Simulation summary

Q: What does DFT (r2SCAN) give for oxygen diffusing through bulk copper (remark: this method missed its lab check)?
A: The diffusion activation energy Q, including any defect formation is 0.59 eV.

Task: estimate the RPBE result for Cu migration along the hcp Ru (11$\bar{2}$3)[1$\bar{1}$00] symmetric tilt GB (remark: the same calculation in r2SCAN missed its lab check).
Answer: activation enthalpy of diffusion in the [1$\bar{1}$00] direction, including any defect formation enthalpy 1.75 eV, activation enthalpy of diffusion in the [11$\bar{2}$$\bar{2}$] direction, including any defect formation enthalpy 2.42 eV, minimum activation energy over directions, referenced to bulk diffusion -2.68 eV and activation enthalpy of s·δ·D$_{gb}$ relative to volume diffusion, lowest-energy direction -3.35 eV

Task: estimate the DFT (PBEsol) result for W self-diffusion along the Σ19 (116)[1-10] symmetric tilt grain boundary in bcc W (remark: the same calculation in r2SCAN missed its lab check).
Answer: activation enthalpy of diffusion in the [1$\bar{1}$0] direction, including any defect formation enthalpy 1.63 eV and activation enthalpy of diffusion in the [33$\bar{1}$] direction, including any defect formation enthalpy 2.41 eV

Task: estimate the DFT (PBEsol) result for Mo self-diffusion along the Σ3 (110) twist grain boundary in bcc Mo (remark: the same calculation in r2SCAN missed its lab check).
Answer: activation enthalpy of diffusion in the [1$\bar{1}$2] direction, including any defect formation enthalpy 3.71 eV, activation enthalpy of diffusion in the [1$\bar{1}$$\bar{1}$] direction, including any defect formation enthalpy 3.57 eV and minimum activation energy over directions, referenced to bulk diffusion -0.65 eV

Q: What does RPBE give for diffusion of Pd along the Σ9 (221)[1$\bar{1}$0] symmetric tilt grain boundary of fcc Au (remark: the same calculation in r2SCAN missed its lab check)?
A: The activation enthalpy of diffusion in the [1$\bar{1}$0] direction, including any defect formation enthalpy is 0.97 eV and the activation enthalpy of diffusion in the [11$\bar{4}$] direction, including any defect formation enthalpy is 0.97 eV.

Task: estimate the DFT (PBEsol) result for C diffusion along the coincidence interface of Rh(111) with O-terminated α-quartz SiO2(0001) (near-coincidence 13:4 cell, rotated through 13.9°, SiO$_2$ layer under -1.5% and -1.5% in-plane strain) (remark: the same calculation in r2SCAN missed its lab check; an idealized interface).
Answer: activation enthalpy of diffusion in the [$\bar{1}$01] direction, including any defect formation enthalpy 1.24 eV, activation enthalpy of diffusion in the [1$\bar{2}$1] direction, including any defect formation enthalpy 1.24 eV, minimum activation energy over directions, referenced to bulk diffusion -0.57 eV and activation enthalpy of s·δ·D$_{gb}$ relative to volume diffusion, lowest-energy direction -1.31 eV

Q: What does DFT (PBEsol) give for H migration along the fcc Al Σ11 (113)[1$\bar{1}$0] symmetric tilt GB (remark: the same calculation in r2SCAN missed its lab check)?
A: The activation enthalpy of diffusion in the [1$\bar{1}$0] direction, including any defect formation enthalpy is 0.08 eV, the activation enthalpy of diffusion in the [33$\bar{2}$] direction, including any defect formation enthalpy is 0.22 eV, the minimum activation energy over directions, referenced to bulk diffusion is -0.09 eV and the activation enthalpy of s·δ·D$_{gb}$ relative to volume diffusion, lowest-energy direction is -0.24 eV.

Task: estimate the DFT (r2SCAN) result for H diffusion along the Σ9 (221)[1-10] symmetric tilt grain boundary in fcc Rh (remark: this method missed its lab check).
Answer: activation enthalpy of diffusion in the [1$\bar{1}$0] direction, including any defect formation enthalpy 0.11 eV, activation enthalpy of diffusion in the [11$\bar{4}$] direction, including any defect formation enthalpy 0.55 eV, minimum activation energy over directions, referenced to bulk diffusion -0.27 eV and activation enthalpy of s·δ·D$_{gb}$ relative to volume diffusion, lowest-energy direction -0.61 eV